We ran r2SCAN on a Ga vacancy near the interface of Al2O3 on GaN(0001) (6.1-Å depth in GaN relative to interface 1, (0001) (Ga-polar) GaN face adjoining Al₂O₃, bonded to 4 N atoms) (remark: one site in one model; one charge is only metastable; the defect moves or rebonds away from this site; not converged with the cell's size; the same calculation in HSE06 missed its lab check) and found that its +4/+3 CTL relative to the GaN VBM is -0.34 eV.
We ran r2SCAN on a Ga dangling bond (backed by three N) with added O near the interface of SiO2 on the polar faces of GaN (0.6 Å from the SiO₂/Ga-face GaN(0001) interface (interface 1), on the GaN side) (remark: one site in one model; a metastable level in HSE06; a lower structure may be missing; the passivant also bonds to other atoms; a nearby site is lower; a lower state of another sort isn't counted; the same calculation in HSE06 missed its lab check) and found that its +1/0 CTL relative to the GaN VBM is 0.22 eV.
We ran HISS on an interstitial H atom near the interface of Al₀.₂₅Ga₀.₇₅N strained in-plane to GaN(0001) (2.7 Å from interface 1 on the GaN side, Ga-polar GaN(0001)/Al₀.₂₅Ga₀.₇₅N, bound to 1 N in the +1 charge state and 3 Ga in the -1 state) (remark: one site in one model; a metastable level in HSE06; the same calculation in HSE06 missed its lab check) and found that its 0/-1 CTL relative to the GaN VBM is 2.42 eV.
We ran HSE06 on a Ga dangling bond (backed by three N) with Si in place of the Ga near the interface of Al2SiO5 on GaN(0001) (0.8 Å from the Al₂SiO₅/Ga-face GaN(0001) interface (interface 1), on the GaN side) (remark: one site in one model; this method missed its lab check) and found that its +2/+1 CTL relative to the GaN VBM is 1.87 eV and its +1/0 CTL relative to the GaN VBM is 2.66 eV.
When V_N near the interfaces of Si₃N₄ on polar-terminated GaN (3.4 Å deep in a-Si₃N₄ on Ga-face GaN (0001), interface 1, 3 Si neighbours) is calculated with HSE06 (remark: one site in one model; this method missed its lab check), the +1/0 CTL relative to the GaN VBM is 2.74 eV, the CTL (+1/0) depth below the GaN CBM is 0.47 eV, the Fermi level above the amorphous Si₃N₄ VBM at which charge states +1 and 0 have equal formation energy is 2.31 eV, the conduction band minimum of amorphous Si₃N₄ minus the (+1/0) charge transition level is 2.14 eV, the 0/-1 CTL relative to the GaN VBM is 3.13 eV and the CTL (0/-1) depth below the GaN CBM is 0.08 eV.
We ran HSE06 on Ga vacancy near the pseudomorphic Al₀.₅Ga₀.₅N/GaN(0001) interface (Al₀.₅Ga₀.₅N side of interface 2, which is the N-polar (0001̄) face of GaN, 6.0 Å in, 4 N nearest neighbours) (remark: one site in one model; one charge is only metastable; the defect moves or rebonds away from this site; includes a wider rearrangement of the stack; not converged with the cell's size; this method missed its lab check) and found that its +4/+3 CTL relative to the GaN VBM is -0.18 eV, its CTL (+4/+3) depth below the GaN CBM is 3.39 eV, its +4/+3 CTL relative to the Al₀.₅Ga₀.₅N VBM is 0.29 eV and its CTL (+4/+3) depth below the Al₀.₅Ga₀.₅N CBM is 3.86 eV.